Task: estimate the GGA-PBEsol result for Mo6GaSb (space group Pm-3).
Answer: room-temperature resistivity 16.3 micro-ohm cm